- Zn substituting for Hf in amorphous Hf41Si11N48, averaged over sites: RPBE on r2SCAN geometries (remark: not checked against measurements; a learned potential made the glass; only 2 sites gave a value; sites were chosen for an easy hop of the host's atom) barrier to jump into a neighbouring Hf vacancy 0.23 eV